Computed values

Lanthanum at the aluminum position (LaAl) in corundum (Al₂O₃) (net magnetization 2 μB (q = +2), 1 μB (q = +1)) was studied in HSE06 (remark: such energies were too low in their lab check), where its vertical emission energy if radiative (electron capture at charge +2) equals 6.24 eV and its vertical photoionization energy (hole release from charge +2) equals 1.87 eV.
BH₂OC(CF₃)(CHC(CF₃)(O))(ads) on Ir(111) was studied in rev-vdW-DF2 (remark: this method missed its lab check on binding energies; a bond is so stretched that an adsorbate may be little more than its pieces; a lower, chelated state may have been missed; some starts fell apart, so it may be short-lived), where its harmonic free energy of adsorption at 10 Pa (200 °C) equals -0.86 eV, its harmonic free energy of adsorption at 10 Pa (300 °C) equals -0.55 eV and its harmonic free energy of adsorption at 10 Pa (400 °C) equals -0.25 eV.
outward migration of atomic phosphorus at the aluminum-terminated (100) surface of RuAl (P at 1.4 atoms/nm², initial state the most stable site 2.15–4.3 Å beneath the surface, final state the most stable surface site) was studied in rev-vdW-DF2 (remark: not checked against measurements; metastable, as a structure with a displaced host atom lies over 1 eV lower; the saddle leads to a state with a displaced host atom; not the effective barrier, as the route passes a lower minimum that would trap the atom), where its energy of the saddle point relative to the starting site (without zero-point energy) equals 0.07 eV.
Within transition-state theory on ωB97M-V//r2SCAN+rVV10 with a CCSD(T) cluster correction, the reaction Ge-H* + ZnEt2 → Ge-ZnEt* + C2H6 (ligand exchange on a hydrogen-ended surface) on Ge(111), with one H on each top Ge atom (1.25 nm² cell) (remark: not checked against measurements) is found to have a log10 of the rate constant of crossing the barrier in s⁻¹ (from the adsorbed state, 300 °C) of 1.4 and a log10 of the rate constant of crossing the barrier in s⁻¹ (from the adsorbed state, 400 °C) of 3.1.
Within r2SCAN on HSE06 geometries, cadmium at the silicon position (CdSi) in 4H-CSi (4H crystal, hexagonal (h) silicon lattice site, Q = +1, electron spin 3/2, roughly C3v defect geometry) is found to have a net spin on all the C atoms of 2.67 electrons, a net spin on all the Cd atoms of 0.21 electrons and a net spin on all the Si atoms of 0.11 electrons.
a complex of two neighboring O_Te defects, one in each Te plane, in free-standing single-layer 2H-MoTe₂ was studied in dielectric-dependent range-separated hybrid r2SCAN, where its most stable charge with Fermi level in mid gap equals 0.00 e, its highest stable charge equals 0.00 e and its lowest stable charge equals -1 e.
Gold diffusion via vacancies in AlCV₂ (space group P6₃/mmc) (replacing aluminum, with an aluminum-site vacancy as its partner) was studied in RPBE on r2SCAN geometries (remark: not checked against measurements; activation energies built on it missed their lab check), where its migration barrier (within the (001) plane) equals 0.70 eV and its top of the highest hop in which the guest moves (above the lowest guest-vacancy pair) equals 0.65 eV.
Within r2SCAN, NbN (space group Fm-3m) (in compression along [110], other stresses relaxed) (remark: in r2SCAN the structure is unstable, or nearly so, even before it's strained) is found to have a volume change (at 7% compressive strain) of -1.2 % and a volume change (at 8% compressive strain) of -1.0 %.
Within HSE06, tungsten at the indium position (WIn) in zincblende InP (space group F4̄3m) (net magnetization 2 μB (q = +1), 1 μB (q = 0)) (remark: such values missed their lab check) is found to have an emission width at 0 K (hole capture at charge 0) of 0.11 eV.
An ordered monolayer of the alcohol C4H10O (R-OH → RO* + H*, R = butyl, H* on a surface anion) on clean MgO(100) surface (packing density 3.25 molecules/nm², 2 per supercell) was studied in optB88-vdW on rev-vdW-DF2 geometries (remark: this kind of calculation missed its lab check; such changes were mostly too negative; protons moved, so the layer isn't quite the equation's product), where its change in work function on coating (the step in the vacuum level, with no band bending) equals -0.05 eV.
Within HSE06 on r2SCAN geometries, an H atom (of a hydroxyl; nearest O at 0.969 and 3.08 Å; its O has In at 2.21 Å (which has 6 O), In at 2.24 Å (6 O), In at 2.25 Å (6 O); H at 1.64 Å) at two interstitial H from a split H2 (charge 0; as one H on metal and a hydroxyl; the metals nearest to either H are In at 1.7 Å, In at 2.7 Å, In at 2.8 Å, In at 2.9 Å and In at 3.2 Å) in In₂O₃ in the amorphous phase (remark: such values missed their lab check, which had only other elements; a learned potential made the glass; includes a lasting rearrangement of the glass) is found to have a quadrupole coupling C_Q of ²H of 0.286 MHz and a field-gradient asymmetry η of 0.02.
O at a vacancy trap on the B sublattice of B₂Ta (space group P6/mmm) was studied in RPBE on rescaled r2SCAN geometries (remark: not checked against measurements; the real crystal is probably full of vacancies, unlike this ideal one), where its log10 of the vacancies per host atom needed to trap half of the O (100 °C) equals -8.7, its log10 of the vacancies per host atom needed to trap half of the O (400 °C) equals -5.1 and its log10 of the vacancies per host atom needed to trap half of the O (800 °C) equals -3.5.
Within r2SCAN+rVV10//rev-vdW-DF2, the reaction CH2CC* → CHCC* + H* on Co/Si-terminated CoSi2(110) (remark: not checked against measurements) is found to have a reaction energy (each species adsorbed separately) of -0.14 eV.
Within r2SCAN molecular dynamics, one impact of a neutral 50 eV Kr atom on (100) face of Si₀.₅Ge₀.₅ with a dimer reconstruction of 2×1 periodicity and one chemisorbed chlorine per dimer atom (along the normal, straight-in line passing 0.53 Å from Cl (z = +2.0 Å) and 1.22 Å from Ge (z = 0), z from the top, slab at 0 K, depth convention positive below the host's highest atom) (remark: one trajectory, not a mean) is found to have a kinetic energy of the slab (at 0.8 fs) of 0.00 eV, a kinetic energy of the slab (at 6.7 fs) of 0.00 eV, a kinetic energy of the slab (at 12.6 fs) of 0.01 eV, a kinetic energy of the slab (at 18.6 fs) of 0.29 eV, a kinetic energy of the slab (at 25.3 fs) of 5.87 eV and a kinetic energy of the slab (at 26.4 fs) of 8.25 eV.
An ordered monolayer of the carboxylic acid C12H24O2 (R-COOH → RCOO* + H*, R = undecyl, H* on a surface anion) on rutile SnO₂, clean (110) surface (packing density 2.33 molecules/nm², 1 per supercell) was studied in optB88-vdW on rev-vdW-DF2 geometries (remark: not checked against measurements; sensitive to the slab's thickness), where its reaction energy per molecule (from the uncoated surface and the gas, negative if favourable) equals -3.74 eV.
gaseous Mg(OH)(acac) (name: (acetylacetonato)(hydroxo)magnesium) was studied in G0W0@ωB97X-D3(BJ)//ωB97X-D3(BJ) (remark: not checked against measurements), where its binding energy of occupied level 20 (counted from the highest, with levels of like energy grouped) equals 25.0 eV, its binding energy of occupied level 21 (counted from the highest, with levels of like energy grouped) equals 28.5 eV and its binding energy of occupied level 22 (counted from the highest, with levels of like energy grouped) equals 31.8 eV.
Within r2SCAN, erbium at the magnesium position (ErMg) in Al₂MgO₄ spinel (space group Fd3̄m) is found to have a distance from the Er atom to its nearest neighbour, O (charge 0) of 2.04 Å and a displacement of the Er atom from the lattice site (charge 0) of 0.18 Å.
Within r2SCAN with half a core hole, an O atom (neighbours Zn at 1.88 Å (which has 5 O), Zn at 1.90 Å (4 O), In at 2.05 Å (5 O)) in amorphous indium zinc oxide with an atomic In:Zn ratio of 2:1 (melt-quench model no. 8, without defects, 1 eV smearing, energy calibration from the experimental ZnO peak position) (remark: such values missed their lab check; a learned potential made the glass) is found to have a peak energy of the O K-edge absorption (5th of 5 peaks) of 546.0 eV.
an O vacancy near the interface of HfO2/SiO2 on Si(001) (2.8 Å into the amorphous HfO2 from interface 3, the second interface of SiO2 with HfO2, at a site bonded to 4 Hf, Fermi level at the VBM of Si, against O2 molecules) was studied in r2SCAN (remark: one site in one model; a nearby site is lower; a lower state of another sort isn't counted; not checked against measurements), where its formation energy (charge +1) equals 6.37 eV.
Within r2SCAN-D4//ωB97X-D3(BJ), the gas-phase silylation NiCl2 + Si2Cl6 → Ni(SiCl3)Cl + SiCl4 (remark: not checked against measurements) is found to have an activation enthalpy at 298 K (from separated reactants, triplet path) of 50.7 kJ/mol.
Within r2SCAN, Mg migration by the vacancy mechanism in NbSi2 (space group P6222) (on Si's site, paired with a vacancy of Si) (remark: not checked against measurements; activation energies built on it missed their lab check) is found to have a migration barrier (along [001]) of 0.98 eV, a upper bound on the migration barrier (in all three dimensions) of 1.46 eV and a top of the highest hop in which the guest moves (above the lowest guest-vacancy pair) of 0.42 eV.
A freestanding 0.57-nm-diameter nanowire oriented along the [111] direction of AlOs (space group Pm3̄m) (10 atoms per unit cell, composition Al₅Os₅) was studied in RPBE on rescaled r2SCAN geometries (remark: partly reconstructed from the ideal cut; functionals differ widely on its moments), where its largest atomic magnetic moment equals 0.21 μB, its lowest atomic magnetic moment (negative if opposed to the largest) equals -0.01 μB and its net sum of the atomic magnetic moments (per 10-atom cell) equals 0.56 μB.
the reaction Cu(CF3C(O)CC(CF3)O)(hfac)* → Cu(hfac)* + CF3C(O)CC(CF3)O* on Al/Cu-terminated θ-CuAl2(101) (hfac: hexafluoroacetylacetonate) was studied in RPBE//rev-vdW-DF2 (remark: this method puts whole depositions too far uphill; the surface itself rearranges), where its reaction energy (each species adsorbed separately) equals -0.55 eV.
The reaction O-H* + O-Ti(C5Me5)(OMe)2* → (O)2Ti(C5Me5)(OMe)* + MeOH (later ligand exchange; following O-H* + Ti(C5Me5)(OMe)3 → O-Ti(C5Me5)(OMe)2* + MeOH; the grafted Ti is bonded to one O of the surface) on hydroxylated anatase TiO₂(001) surface with a terminal OH density of 4.7 nm⁻² (1.28 nm² supercell) was studied in rev-vdW-DF2//r2SCAN+rVV10 (remark: not checked against measurements), where its reaction energy (to the separated products) equals 0.55 eV, its reaction energy (to the separated products, at the best site found) equals 0.34 eV, its reaction energy (to the adsorbed products, before desorption) equals 0.11 eV and its desorption energy of the gaseous product equals 0.44 eV.
Phosphorus at the lanthanum position (PLa) in rhombohedral perovskite AlLaO₃ was studied in r2SCAN, where its Bader charge of the P atom (defect charge +2) equals 3.85 e and its Bader charge of the P atom (defect charge 0) equals 2.25 e.
Within r2SCAN, titanium at the zinc position (TiZn) in sphalerite (SZn) (charge-state-specific ground-state geometry) (remark: not checked against measurements) is found to have a relaxation volume (charge 0) of 7.4 Å³, a slope of the formation energy with tensile biaxial strain in the (001) plane (charge 0) of -29 meV/% and a slope of the formation energy with tensile strain under uniaxial stress along [110] (charge 0) of -15 meV/%.
a single sodium atom on the (0001) face of zinc was studied in PBEsol (remark: the same calculation in r2SCAN+rVV10 missed its lab check on barriers; a barrier under about 0.01 eV isn't resolved), where its hopping diffusion barrier in the easiest direction equals 0.002 eV.
a single hafnium atom substituted into the molybdenum lattice 4.6 Å beneath the (100) face was studied in r2SCAN+rVV10 on rescaled rev-vdW-DF2 geometries (remark: the same calculation in rev-vdW-DF2 missed its lab check on pure metals), where its substitution energy (Hf taken from solid Hf, Mo returned to solid Mo) equals -0.05 eV.
acetic acid adsorbed on fluorinated wurtzite ZnO(0001), with 5.6 bridging F per nm² (undissociated, 0.92 molecules/nm²) was studied in ωB97M-V//r2SCAN+rVV10 (remark: not checked against measurements; the slab has an unscreened polarization field; at best metastable, as a reacted form is lower in r2SCAN+rVV10), where its adsorption energy (negative if bound) equals -1.54 eV.
Within PBEsol, the band of the O-H stretch of OH bonded to two Zn (one mode per cell) at the reacting site after the step O-H* + O-SiH2(NHtBu)* → (O)2SiH2* + tBuNH2 (earlier: SiH2(NHtBu)2 binds at O-H and loses NHtBu as tBuNH2) on amorphous InGaZnO₄ with 6.9 OH/nm² (1.2 nm² surface cell) (remark: not checked against measurements; one small patch, and a learned potential made the glass; the product may have lower forms; rough, from few k-points) is found to have an infrared intensity (per cell, summed over both in-plane directions) of 100 km/mol.
The etch step *RuO2 + *Cl → RuO2Cl(g) (the Ru is an adatom, and takes Cl from the terrace) on Ru(101̄0) + 6.5 Cl nm⁻² (terrace) (0.92 nm² supercell) was studied in r2SCAN+rVV10 (remark: its electronic state is in doubt; r2SCAN+rVV10's magnetism here may be an artefact; the open-shell product is less sure), where its zero-point correction to the reaction energy (to the separated products) equals -0.05 eV.
Within HSE06, an O vacancy in amorphous In-Sn oxide (In:Sn = 9:1) (mean over 5 sites with 3 In + 1 Sn around the O site, Fermi level at the conduction band minimum, against ½O2) (remark: a learned potential made the glass; not checked against measurements; some of its traps are shallow in r2SCAN, and may ionise in a larger cell; at some sites another trap is over 1 eV lower) is found to have a formation energy (charge 0) of 3.53 eV.